- intermetallic SrMg11Pt in C2/m: r²SCAN volume 23.1 Å³ per atom
- copper rhenium fluoride (CuReF6) in P-1: r²SCAN volume 12.7 Å³ per atom